Computed values

| formula | symmetry | functional | formation energy [eV per atom] |
|---|---|---|---|
| In3TlCd7KRb2Sb13 | Cm, No. 8 | r2SCAN+rVV10 | -0.2 |
| Hf6Al6Ga6ScLa6Ca6SbO48 | R-3, No. 148 | r²SCAN | -3.3 |
| Ba8O7 | Fm-3m, No. 225 | LDA | -2.6 |
| NiWB | P-62m, No. 189 | r²SCAN | -0.3 |